Computed values

Calculations on PbFe5Y12 [No. 71] (temperature: 300) with Boltzmann equation in r2SCAN (remark: without scattering by electrons or spins; metallic, and in good metals electrons carry most of the heat; the lattice part leaves out scattering by electrons, so may be too high) yield a directionally averaged lattice thermal conductivity κ_L at 300 K from the r2SCAN phonon BTE of 2.18 W m-1 K-1, a smallest eigenvalue of the κ_L tensor at 300 K (r2SCAN-BTE) of 1.95 W m-1 K-1 and a lattice thermal conductivity anisotropy ratio κ_max/κ_min at 300 K (BTE, r2SCAN) of 1.21.